Calculated properties

Calculations on Sc2Mn2RuSn (space group C2/m, #12) with HISS yield a N(E) within ~0.4 eV of E_F of 0.318 states/eV per atom, a DOS spin polarization near E_F of -28.55 % and a maximum atom-resolved spin moment of 4.242 Bohr magnetons.

With HSE06, we obtain for GaAl7N4As4 (space group R3m) a N(E) within ~0.4 eV of E_F of 0.056 states/eV per atom.

With PBEsol, we obtain for Fr2PdPtH4 (space group Amm2, #38) a N(E) within ~0.4 eV of E_F of 0.119 states/eV per atom, a G_Hill of 7.03 GPa, an aggregate Young's modulus Y (VRH) of 18.93 GPa, a maximum phonon frequency at Γ (simulation cell) of 1753 cm⁻¹, a formation energy referenced to the Cmcm phases of FrPdH2 and FrPtH2 of -16.99 meV atom⁻¹ and a Poisson's ratio from the Hill-averaged bulk and shear moduli of 0.347.

Calculations on Ta2VFe2Co (space group C2/m) with r2SCAN+SOC (remark: doubtful) yield a N(E) within ~0.4 eV of E_F of 1.005 states/eV per atom, a maximum atom-resolved spin moment of 2.277 Bohr magnetons, a maximum absolute local orbital moment of 0.090 Bohr magnetons and a formation energy referenced to the R-3m phases of Ta2VFe3 and Ta2VCo3 of 20.47 meV atom⁻¹.

With HSE06, we obtain for Y3MgPt4Sb4 (space group P-43m) a N(E) within ~0.4 eV of E_F of 0.225 states/eV per atom.

With r2SCAN+SOC, we obtain for TaVAl (space group Imma) a N(E) within ~0.4 eV of E_F of 0.756 states/eV per atom.

With vdW-DF2, we obtain for Pt8Cu2ZnHg (space group I4/mmm, #139) a N(E) within ~0.4 eV of E_F of 1.079 states/eV per atom.

With AM05, we obtain for Pd8NiPt (space group Cmmm) a N(E) within ~0.4 eV of E_F of 1.612 states/eV per atom, a DOS spin polarization near E_F of -19.43 % and a maximum atom-resolved spin moment of 0.866 Bohr magnetons.

With HSE06, we obtain for TiVC2 (space group P4/mmm) a N(E) within ~0.4 eV of E_F of 0.300 states/eV per atom.

Calculations on PtAu2Al (space group I4/mcm, #140) with HISS yield a N(E) within ~0.4 eV of E_F of 0.297 states/eV per atom.

With PBEsol, we obtain for Y2Hf3TiIr4 (space group C222, #21) a N(E) within ~0.4 eV of E_F of 0.806 states/eV per atom, a G_Hill of 35.05 GPa, an aggregate Young's modulus Y (VRH) of 97.59 GPa, a maximum phonon frequency at Γ (simulation cell) of 275.1 cm⁻¹, a formation energy referenced to the I4/mmm phases of YTi2Ir2 and YHf2Ir2 of 12.03 meV atom⁻¹ and a Poisson's ratio from the Hill-averaged bulk and shear moduli of 0.392.

Calculations on Ni3MgC (space group Pm-3m) with HSE06 (remark: doubtful: the cells may be in different spin or electronic states, so their differences needn't come from the stated change) yield a N(E) within ~0.4 eV of E_F of 0.573 states/eV per atom.

With r2SCAN, we obtain for SrYAu2Zn2 (space group C2/m) a N(E) within ~0.4 eV of E_F of 0.608 states/eV per atom.

With HSE03, we obtain for Ta3NbAs4S4 (space group Pm) a N(E) within ~0.4 eV of E_F of 0.493 states/eV per atom.

Calculations on α-Sn with HSE06 yield a N(E) within ~0.4 eV of E_F of 0.051 states/eV per atom.

With LDA, we obtain for Zr2ScAl9 (space group P-3m1, #164) a N(E) within ~0.4 eV of E_F of 0.359 states/eV per atom and a formation energy referenced to the Pm-3m phases of ScAl3 and ZrAl3 of -1.07 meV atom⁻¹.

With r2SCAN, we obtain for Y2VFeO2Se4 (space group C2/m) (remark: doubtful: the cell isn't fully relaxed) a N(E) within ~0.4 eV of E_F of 0.319 states/eV per atom, a DOS spin polarization near E_F of 42.87 %, a maximum atom-resolved spin moment of 2.940 Bohr magnetons and a formation energy referenced to the C2/m phases of YVOSe2 and YFeOSe2 of -1.604 meV atom⁻¹.

Calculations on InAu2Bi (space group P1, #1) with mBEEF yield a N(E) within ~0.4 eV of E_F of 0.376 states/eV per atom.

With AM05, we obtain for Nb2CrCN2 (space group Pm, #6) a N(E) within ~0.4 eV of E_F of 0.368 states/eV per atom.

Calculations on Y2Hf2Ru3Ir (space group I4mm, #107) with HSEsol yield a N(E) within ~0.4 eV of E_F of 0.212 states/eV per atom and a formation energy referenced to the P4/mmm phases of YHfIr2 and YHfRu2 of -46.32 meV atom⁻¹.

Calculations on HfZr2C2 (space group C2/m, #12) with vdW-DF3-opt1 yield a N(E) within ~0.4 eV of E_F of 0.446 states/eV per atom.

With LDA, we obtain for La6Sn3O2 (space group I4/mmm, #139) a N(E) within ~0.4 eV of E_F of 0.589 states/eV per atom.

Calculations on Y2In2Se (space group C2/m) with MS1 yield a N(E) within ~0.4 eV of E_F of 0.241 states/eV per atom.

With r2SCAN, we obtain for Pd3MgIn2 (space group P-3m1, #164) a N(E) within ~0.4 eV of E_F of 0.342 states/eV per atom and a formation energy referenced to the Pm-3m phases of PdIn and PdMg of -46.23 meV atom⁻¹.

With r2SCAN, we obtain for HfZrAg10 (space group I4/mmm, #139) a N(E) within ~0.4 eV of E_F of 0.499 states/eV per atom, a maximum phonon frequency at Γ (simulation cell) of 204.7 cm⁻¹ and a formation energy referenced to the P4/mmm phases of ZrAg5 and HfAg5 of 0.806 meV atom⁻¹.

With PBEsol, we obtain for WGe2 (space group I4/mmm, #139) a N(E) within ~0.4 eV of E_F of 0.272 states/eV per atom.

With HSE06, we obtain for Sc6Bi3TeSe2 (space group C2/m, #12) a N(E) within ~0.4 eV of E_F of 0.423 states/eV per atom.

Calculations on SbN2Se2 (space group C2/m, #12) with r2SCAN+D3(BJ)+SOC yield a N(E) within ~0.4 eV of E_F of 0.318 states/eV per atom.

Calculations on Mg2CoZn3 (space group R-3m) with PBEsol yield a N(E) within ~0.4 eV of E_F of 0.469 states/eV per atom, a G_Hill of 58.21 GPa, an aggregate Young's modulus Y (VRH) of 145.3 GPa, an elastic modulus C11 of 167.5 GPa, an elastic modulus C12 of 62.13 GPa and an elastic modulus C13 of 51.12 GPa.

With BEEF-vdW, we obtain for TaNbNi6 (space group Cmmm) a N(E) within ~0.4 eV of E_F of 0.514 states/eV per atom.

With LDA, we obtain for CTiV (space group P3m1, #156) (m/n superlattice, m = 3, n = 3) a N(E) within ~0.4 eV of E_F of 0.831 states/eV per atom.

Calculations on Hf2TiCoV4Ge4 (space group Amm2) (at 5 GPa) with SG4 yield a N(E) within ~0.4 eV of E_F of 0.731 states/eV per atom.